Simulation summary

| Crystal | Symmetry | Theory | Energy spacing of the two uppermost valence bands [eV] |
|---|---|---|---|
| CaSbO2Cl | Cmcm | DFT (r2SCAN) | 0.59 |
| K2Co2PtO6 | C2/m, No. 12 | r2SCAN+U | 0.11 |
| ZnSnP2O7 | P-1, No. 2 | DFT (r2SCAN) | 0.76 |
| Ca(OH)Cl | P63mc | DFT (r2SCAN) | 0.00 |
| Cs2PtTe2 | Immm, No. 71 | r2SCAN+rVV10 | 0.37 |
| CaTi2O5 | C2 | DFT (r2SCAN) | 0.48 |
| SrSiF | R-3m, No. 166 | DFT (r2SCAN) | 0.35 |
| LiZr(CO3)(PO4) | P21 | DFT (r2SCAN) | 0.00 |
| RbBaPaSe4 | I4mm, No. 107 | r2SCAN+rVV10 | 0.36 |
| NH4H2PO3 | P21/c, No. 14 | r2SCAN+rVV10 | 0.00 |
| BiTa7O19 | P6322 | DFT (r2SCAN) | 0.00 |
| AcAsO3 | P21/m, No. 11 | DFT (r2SCAN) | 0.00 |